Calculated properties

Ti2W2N3 (space group I4/mmm, No. 139), C_{N} (next to 4 Ti and 2 W), 1 out of 15 by HSE06 hybrid DFT -> density of states within about 0.4 eV of the Fermi level 0.275 states/eV per atom
Mg3HfPd4 (space group I4/mmm, No. 139) by MGGAC -> density of states within about 0.4 eV of the Fermi level 0.528 states/eV per atom